TiCl₄_ad → TiCl₃_ad + Cl_ad on Al-terminated γ-TiAl (110) was studied in rev-vdW-DF2, where its Ti-Cl distance in the transition state (breaking bond) equals 4.13 Å, its magnitude of the transition state's imaginary frequency (rigid slab) equals 43 cm-1, its net Bader charge on the adsorbate in the transition state equals -1.87 e and its zero-point correction to the forward barrier equals -0.02 eV.
the dechlorination step TiCpCl3* + AlH(CH₃)₂* → TiCpCl2* + AlH(CH₃)₂Cl* on the Al termination of Al₃Ti(110) was studied in rev-vdW-DF2, where its Ti-Cl distance in the transition state (breaking bond) equals 3.09 Å, its Cl-Al distance in the transition state (forming bond) equals 3.38 Å, its magnitude of the transition state's imaginary frequency (rigid slab) equals 52 cm-1, its net Bader charge on the adsorbate in the transition state equals -2.05 e and its zero-point correction to the forward barrier equals 0.00 eV.